tetragonal ZnMn4O5 (I-4m2) was studied in r2SCAN+U, where its net magnetization equals 0.00 μ_B/atom.

monoclinic KAgTiF7 (P2_1) was studied in r2SCAN+U, where its max. atomic moment equals 0.44 μ_B, its saturation magnetization equals 0.00 T and its energy gain of the FM state over the most stable alternative spin configuration equals -67 meV per magnetic atom.

monoclinic NiMnO(PO4) (C2/c) was studied in hybrid DFT (HSE06), where its atomic volume equals 10.7 Å^3/atom.

monoclinic Cr2NCl3 (P2_1/m) was studied in r2SCAN+U, where its mass per unit volume equals 3.62 g/cc and its energy relative to competing phases equals 235 meV per atom.

tetragonal LiSrScAs2 (I-4m2) was studied in DFT (r2SCAN), where its net magnetization equals 0.00 μ_B/atom.

triclinic Cs2KBiBr6 (P-1) was studied in r2SCAN+rVV10, where its mass per unit volume equals 4.15 g/cc and its cohesive energy equals 2.98 eV atom⁻¹.

Within DFT (r2SCAN), tetragonal Na2TiO3 (I4_122) is found to have an atomic volume of 14.1 Å^3/atom.

tetragonal Zn2AlF7 (I4/mmm) was studied in DFT (r2SCAN), where its net magnetization equals 0.00 μ_B/atom.

tetragonal Cs2SrSnTe4 (I-42m) was studied in r2SCAN+rVV10, where its atomic volume equals 41.5 Å^3/atom.

Within DFT (r2SCAN), tetragonal KIr2P2 (I4/mmm) is found to have an atomic volume of 20.2 Å^3/atom.

Within r2SCAN+U, monoclinic PbMn2O3 (C2/c) is found to have a max. atomic moment of 3.92 μ_B, a saturation magnetization of 0.00 T and an energy gain of the FM state over the most stable alternative spin configuration of -97 meV per magnetic atom.

Within hybrid DFT (HSE06), orthorhombic Li2TaSbO6 (Pnn2) is found to have a theoretical lowest direct bandgap of 4.99 eV.